Compound & Symmetry & Case & Method & Remark & Result \\
\hline
amorphous oxide with a metal composition of In:Ga:Zn = 2:3:1 & - & O atom (bonded to 1 In and 2 Ga; 3.13 Å from the defect) at interstitial H (charge -1; as a hydroxyl; nearest metals In at 2.6 Å, Ga at 2.6 Å, In at 2.7 Å, Ga at 2.8 Å and In at 2.8 Å) & LAK on r2SCAN geometries & such values missed their lab check; a learned potential made the glass; metals trap two of the electrons, and in HSE06 such forms are almost never as stable as charge +1; includes a lasting rearrangement of the glass & quadrupole coupling C_Q of ¹⁷O 2.50 MHz \\
MoN & Pnma & In migration by the interstitial mechanism, axes b < c < a & PBEsol on r2SCAN geometries & not checked against measurements; the perfect host can distort, which makes this less sure & migration barrier (along [010]) 2.84 eV; upper bound on the migration barrier (in all three dimensions) 3.00 eV; solution energy at the highest saddle (against bulk In) 14.10 eV; energy of the true interstitial above the lowest form, where it takes a host atom's site 2.59 eV; migration barrier as a true interstitial, never resting on a host atom's site 1.01 eV \\
Nb on Mo's site beside Cl on S's site in free-standing monolayer 2H-MoS2 & - & - & r2SCAN+rVV10 & such values missed their lab check & transition level above valence band (0/-1) 2.03 eV; transition level below conduction band (0/-1) -0.26 eV; transition level relative to the vacuum level (0/-1) -4.13 eV \\
reaction Si3H8* → SiH3SiHSiH3* + H* on Si-terminated CoSi2(111) precovered with 2.7 Me-amd per nm² & - & 1.49 nm² cell, Me-amd: N,N'-dimethylacetamidinate & RPBE//rev-vdW-DF2 & not checked against measurements; the layer rearranges into a lower form than its reference; the layer has a lower arrangement that the search missed & reaction energy (each species adsorbed separately) 0.89 eV \\
Al–As bond oxidation in Al(OH)$_{2}$(H$_{2}$O)-AsH$_{2}$ (AlAs cluster model) by aqueous H$_{2}$O$_{2}$ & - & 3 further explicit waters, etchant at 1 mol/L, multistep oxidation & r2SCAN-D4/SMD//B3LYP-D4 & this method missed its lab check; includes the metal's uptake of water; the metal may hold too few waters & Gibbs energy of the product complex relative to the separated reactants (25 °C) -396.7 kJ/mol \\
the gas-phase ligand exchange TaH3I2 + AlH3 → TaH4I + AlH2I & - & - & ωB97X-D3(BJ) & - & reaction entropy at 298 K and 1 bar 12.3 J/(mol K); zero-point contribution to the reaction enthalpy -0.4 kJ/mol \\
adsorbed H$_{2}$O$_{2}$ on Ir(111) (cyclopentadienyl precoverage 1.9 nm⁻²) & - & 1.61 nm² cell & rev-vdW-DF2 & this method missed its lab check on clean surfaces; the layer has a lower arrangement that the search missed; the clean surface's cell may differ in width & change in adsorption energy from the clean surface (positive if weaker) -0.02 eV \\
hydroxylated monoclinic HfO$_{2}$($\bar{1}$11) surface bearing 2.3 terminal OH, 2.3 bridging OH and 2.3 H$_{2}$O per nm² & - & reaction O-H* + Si2Cl6 → O-Si(SiCl3)Cl2* + HCl (first ligand exchange; SiCl3 = trichlorosilyl), 1.31 nm² cell & RPBE//r2SCAN+rVV10 & not checked against measurements & reaction energy (from the separated reactants to the separated products, at the best site found) 0.66 eV \\
SiO$_{2}$/GaN stack with interfaces on the polar GaN faces & - & Si atom (bonded to 3 O at 1.63 to 1.64 Å and 1 Si at 2.37 Å; 1.4 Å from the defect's centre; 2.6 Å into the amorphous SiO2 from the interface at the Ga face (0001) of GaN) at an O vacancy (charge 0; 2.5 Å into the amorphous SiO2 from the interface at the Ga face (0001) of GaN) in a stack & HSE06 ΔSCF & atoms' shifts narrowly missed their lab check; one small model of the interface; the frozen core made Si's shifts 12% too large in test molecules & core-level Si 2p binding-energy shift (relative to the mean line inside the amorphous SiO2 without the defect) -1.17 eV \\
w-AlN & - & Mo replacing Al, charge -1, spin 2, about C1 symmetry, nucleus: Al with 4 N at 1.82 to 1.91 Å, 3.21 Å from the atom with the most spin & HSE06 & - & quadrupole coupling eQVzz/h of ²⁷Al -5.06 MHz; field-gradient asymmetry η 0.31; net spin on the atom (in its Voronoi cell) 0.034 electrons; net s spin on the atom (in its PAW sphere) 0.003 electrons; net p spin on the atom (in its PAW sphere) 0.005 electrons; net d spin on the atom (in its PAW sphere) 0.006 electrons \\
product complex for the gas-phase ligand-exchange reaction Hf(CH$_{3}$O)$_{4}$ + SiH$_{2}$Cl$_{2}$ → Hf(CH$_{3}$O)$_{3}$Cl + SiH$_{2}$ClOCH$_{3}$ & - & singlet & ωB97X-D3(BJ) & - & Si-O distance (bond that the reaction forms) 1.72 Å; Si-O Mayer bond order (bond that the reaction forms) 0.82 \\
amorphous oxide with a metal composition of In:Ga:Zn = 2:1:3 & - & O atom (bonded to 2 In and 2 Zn; 3.47 Å from the defect) at interstitial H (charge +1; as a hydroxyl; nearest metals Zn at 2.4 Å, Zn at 2.5 Å, Zn at 2.6 Å, Ga at 2.9 Å and Zn at 3.2 Å) & LAK on r2SCAN geometries & such values missed their lab check; a learned potential made the glass; includes a lasting rearrangement of the glass; the sign means little, as η is near 1 & quadrupole coupling C_Q of ¹⁷O -2.16 MHz \\
RuAl & Pm$\bar{3}$m & randomly distributed substitutional Ni on Ru sites, 2.8 per 100 lattice sites, or 6% of the Ru sites, atoms at rest, averaged over directions & PBEsol + Kubo-Greenwood & - & residual resistivity 6.3 μΩ cm; residual resistivity per defect concentration 2.2 μΩ cm per % of sites \\
Ta$_{4}$N$_{5}$ & I4/m & vanadium hopping between interstitial positions & r2SCAN & - & Bader charge of V (at the transition state) 1.51 e; magnetic moment of V (at the transition state) 1.77 μB; relaxation volume (at the transition state) 13.9 Å³; shortest V-N distance (at the transition state) 2.03 Å \\
Ti$_{2}$CN & I4$_{1}$/amd & Os replacing C, an ordered alloy & r2SCAN & not checked against measurements & solution energy (against bulk Os and diamond) 8.00 eV \\
gaseous Mg(EtCp)(NH2) & - & name: amido(ethylcyclopentadienyl)magnesium & G0W0@ωB97X-D3(BJ)//ωB97X-D3(BJ) & not checked against measurements & binding energy of occupied level 20 (counted from the highest, with levels of like energy grouped) 26.9 eV \\
amorphous oxide with a metal composition of In:Ga:Zn = 2:1:2 & - & In atom (bonded to 6 O at 2.05 to 2.48 Å), defect-free, quenched sample 7 & r2SCAN & such values missed their lab check, which had only other elements; a learned potential made the glass & quadrupole coupling C_Q of ¹¹⁵In -308 MHz; field-gradient asymmetry η 0.21 \\
amorphous Si$_{3}$N$_{4}$ surface with 4.3 NH$_{2}$ and 4.3 NH groups per nm² & - & O atom (in a molecule with no bond to the surface; bonded to H and C; donating an H bond to O) of intact adsorbed hexafluoroacetylacetone (enol), coverage 0.86 per nm² & r2SCAN on r2SCAN+rVV10 geometries & one small patch, and a learned potential made the glass; the surface is metastable, as it has a lower form; at best metastable, as a reacted form is lower; less sure, as electrons probably drifted into a level that the hole pulls down; a charge-transfer final state, so the main line may lie higher & Bader charge of O (with the core hole, counting its charge) -0.80 e; adsorbate's gain of Bader electrons with the core hole (which overstates the charge transfer) 0.44 \\
a-Hf$_{0.5}$Zr$_{0.5}$O$_{2}$/a-SiO$_{2}$ stack & - & Hf atom (bonded to 1 H at 1.80 Å and 5 O at 2.04 to 2.27 Å; bonded to the added H; 1.0 Å into the amorphous Hf0.5Zr0.5O2 from the interface) at interstitial H (charge -1; 0.5 Å into the amorphous SiO2 from the interface) in a stack & r2SCAN ΔSCF on HSE06 geometries & atoms' shifts narrowly missed their lab check; one small model of the interface; includes a wider rearrangement of the stack; the frozen core made Hf's shifts 21% too large in test molecules & core-level Hf 4f binding-energy shift (relative to the mean line inside the amorphous Hf0.5Zr0.5O2 without the defect) -0.25 eV \\
hafnon (HfSiO$_{4}$) & - & H–B complex ($\mathrm{H_{i}}$–$\mathrm{B_{Si}}$), charge -1, spin 1/2, about C1 symmetry, nucleus: O with 1 Si at 1.65 Å and 2 Hf at 2.10 to 2.12 Å, 2.61 Å from the atom with the most spin & HSE06 & this charge is never the stable one & principal ¹⁷O hyperfine value (smallest in size) -57.3 MHz; principal ¹⁷O hyperfine value (middle in size) -57.6 MHz; principal ¹⁷O hyperfine value (largest in size) -81.8 MHz; core-polarization part of the isotropic ¹⁷O hyperfine coupling 5.29 MHz \\
A-type La$_{2}$O$_{3}$ & - & Sr–F complex ($\mathrm{Sr_{La}}$–$\mathrm{F_{O}}$), charge +1, spin 1/2, on the O site with 6 La at a mean 2.73 Å, about C1 symmetry, nucleus: La with 7 O at 2.29 to 2.82 Å, 2.82 Å from the atom with the most spin & HSE06 & a lower, rearranged state exists; the isotropic part lacks core polarization & principal ¹³⁹La hyperfine value (smallest in size) -7.96 MHz; principal ¹³⁹La hyperfine value (middle in size) -29.8 MHz; principal ¹³⁹La hyperfine value (largest in size) -30.5 MHz \\
WSi2 & I4/mmm & interstitial Ir & optB86b-vdW on r2SCAN geometries & not checked against measurements; may not be converged with the cell's size & solution energy (against bulk Ir) 4.13 eV \\
inward migration of atomic chlorine at the (111) surface of molybdenum & - & 1.9 Cl atoms/nm², from its most stable site on the surface to that 2.15 to 4.3 Å deep & r2SCAN+rVV10 + harmonic transition-state theory on rescaled rev-vdW-DF2 geometries and vibrations & not checked against measurements; the saddle leads to a state with a displaced host atom & log10 of the rate constant in s⁻¹ (200 °C) -85.0; log10 of the rate constant in s⁻¹ (300 °C) -68.2; log10 of the rate constant in s⁻¹ (400 °C) -56.4 \\
NO adsorbed on Ru(0001) precovered with 3.1 Me-amd per nm² & - & 1.59 nm² cell, Me-amd: N,N'-dimethylacetamidinate & r2SCAN+rVV10//rev-vdW-DF2 & the same calculation in rev-vdW-DF2 missed its lab check on clean surfaces; the layer rearranges into a higher form than its reference, and a lower one may exist & adsorption energy (negative if bound) -3.24 eV \\
O vacancy near the interface of SiO2 on Si3N4 (model 2) & - & 4.2 Å into the amorphous SiO2 from interface 1, at a site bonded to 2 Si & TASK & one site in one model; the same calculation in HSE06 missed its lab check & effective correlation energy U (charge +1) -3.57 eV \\
amorphous In-Zn oxide (In:Zn = 1:1) & - & Zn atom (bonded to 4 O at 1.90 to 2.03 Å) (the higher in coupling of 2 such), defect-free, quenched sample 5 & HSE06 on r2SCAN geometries & such values missed their lab check; a learned potential made the glass & quadrupole coupling C_Q of ⁶⁷Zn 23.7 MHz \\
HfZrO$_{4}$ & Pc & Y–La complex ($\mathrm{Y_{Zr}}$–$\mathrm{La_{Zr}}$), polar orthorhombic phase, Hf and Zr in alternate (001) planes, charge -1, spin 1/2, about C1 symmetry, nucleus: O with 1 Zr at 2.12 Å, 2 Hf at 2.13 to 2.24 Å and 1 La at 2.44 Å, 4.64 Å from the atom with the most spin & PBEsol on HSE06 geometries & this charge is never the stable one & isotropic ¹⁷O hyperfine coupling a -2.75 MHz; axial ¹⁷O hyperfine coupling b (A∥ = a + 2b) -4.98 MHz; quadrupole coupling eQVzz/h of ¹⁷O -1.34 MHz; net spin on the atom (in its Voronoi cell) 0.031 electrons \\
dissociation of adsorbed Si$_{2}$Cl$_{6}$ into SiCl$_{2}$SiCl$_{3}$* and Cl* on Si-terminated Mo$_{3}$Si(110) bearing 3.0 PF$_{3}$ per nm² & - & 1.35 nm² cell & harmonic transition-state theory on rev-vdW-DF2 & this method missed its lab check on clean surfaces' barriers; the layer rearranges into a higher form than its reference, and a lower one may exist; any barrier to entering the layer is left out; may be too fast, as any rise to the separated fragments isn't counted & log10 of the reaction probability per collision from the gas (300 °C, if the layer doesn't block it) -4.0 \\
Cl at the coincidence interface of Ru(0001) with bcc Ta(110) & - & one solute atom per 0.76 nm², matched at 6:5 surface cells, rotated by 19.5°, Ta strained by 0.2% and -1.8% & RPBE & not checked against measurements; an idealized interface, with no sites tried inside the Ta & segregation energy from a substitutional site in bulk Ru (negative if bound) (most stable site) -1.42 eV \\
CdSe & P6$_{3}$mc & interstitial copper atom at an I₂-type stacking fault on (0001), charge +1, relative to its lowest site in the bulk on the polar fault's lower-energy side & PBEsol on rescaled r2SCAN geometries (VASP) & not checked against measurements; uncertain by about 0.01 eV from the potential step across the fault & site energy (1.6 Å from the fault's middle towards the anion face, beside 3 Se) 0.000 eV \\
reactant complex of the gas-phase reaction Ru(cyclo[CHCHCHCHN])(EtCp) + SiF(OSiH3)3 → Ru(cyclo[CHCHCHCHN])F + Si(OSiH3)3(cyclo[C(CH2CH3)CHCHCHCH]) & - & singlet; second reactant: a molecular model of a fluoride; surface modeled: silica & ωB97X-D3(BJ) & - & entropy at 298 K and 1 bar relative to the separated reactants -198.2 J/(mol K); total Hirshfeld charge on the first reactant's atoms 0.10 e \\
a shorted capacitor of polar (Pca21) Hf0.5Zr0.5O2 (111) between Ru(0001) electrodes & - & 6 cation planes thick, ordered alloy, hcp Ru strained to fit the film, abrupt single-domain model, polarization counted from cubic fluorite, with Mo in place of the metal of the electrode's first plane at its top interface, polarized toward the top interface & RPBE on r2SCAN+rVV10 geometries & not checked against measurements & out-of-plane electric field in the film (negative if it opposes the polarization) -2.8 MV/cm \\